Simulation summary

compound & symmetry & theory & result & measured \\
\hline
BaNiPdO4 & Imma & r2SCAN+U & magnetisation 0.24 T & - \\
hcp Fe & P63/mmc & r2SCAN & magnetisation 2.65 T; spin polarisation at Fermi level -74 % & Fe (α, Im-3m): saturation magnetisation = 2.15 T (298 K) \\
V5Se4S4 & C2/m & r2SCAN & magnetisation 0.43 T & - \\
ordered Hf₀.₅Zr₀.₅Fe₅ & Pmmm, No. 47 & r2SCAN & magnetisation 1.60 T; spin polarisation at Fermi level -30 % & - \\
Ni₄IrCu₄ & I4/mmm, No. 139 & r2SCAN & magnetisation 0.28 T; spin polarisation at Fermi level -50 % & - \\
CaNiRuO₆ & C2, No. 5 & r2SCAN+U & magnetisation 0.22 T; spin polarisation at Fermi level 100 % & - \\
GdPdTl & P6̄2m, No. 189 & r2SCAN & magnetisation 1.28 T; spin polarisation at Fermi level -12 % & - \\
LiZrCl₄ & P2/m, No. 10 & r2SCAN+rVV10 & magnetisation 0.016 T; spin polarisation at Fermi level 52 % & - \\
Y2PtSn2 & C2/m & r2SCAN & magnetisation 0.027 T; spin polarisation at Fermi level 25 % & - \\
ZnNiCr₄S₈ & F4̄3m, No. 216 & r2SCAN & magnetisation 0.48 T & - \\
FeNi₂Cu & P4/mmm, No. 123 & r2SCAN & magnetisation 1.06 T; spin polarisation at Fermi level -50 % & - \\
CsBe₂UCl₈ & R3̄, No. 148 & r2SCAN+U & magnetisation 0.11 T & - \\
Ag₇ZnF₁₂ & R3̄, No. 148 & r2SCAN & magnetisation 0.086 T; spin polarisation at Fermi level -96 % & - \\
Ag₃PuCl₂F₆ & C2/m, No. 12 & r2SCAN+U & magnetisation 0.15 T; spin polarisation at Fermi level 65 % & - \\
VMnCoIr & Pmmm, No. 47 & r2SCAN & magnetisation 1.30 T; spin polarisation at Fermi level 70 % & - \\
NaMnCrF₆ & P321, No. 150 & r2SCAN+U & magnetisation 0.60 T & NaMnCrF6 (phase not stated): saturation moment per atom = 0.67 μB (4.2 K) \\
BiNpO4 & P4/mmm & r2SCAN & magnetisation 0.29 T & - \\
WNi₃Rh₂ & Cmmm, No. 65 & r2SCAN & magnetisation 0.054 T; spin polarisation at Fermi level -9 % & - \\
Ba₃Cu₃Sc₃InO₁₂ & I222, No. 23 & r2SCAN & magnetisation 0.12 T & - \\
Ca₃PuN₄ & C2/m, No. 12 & r2SCAN & magnetisation 0.10 T & - \\
Ca₃ScSe₄ & Cmmm, No. 65 & r2SCAN & magnetisation 0.009 T; spin polarisation at Fermi level 9 % & - \\
BiAm3Ru4O14 & R-3m & r2SCAN & magnetisation 0.60 T; spin polarisation at Fermi level 93 % & - \\
LiCu₃MnTe₄ & P4̄3m, No. 215 & r2SCAN & magnetisation 0.16 T; spin polarisation at Fermi level 58 % & - \\
AgCrP₂Se₆ & C2, No. 5 & r2SCAN+rVV10 & magnetisation 0.15 T & - \\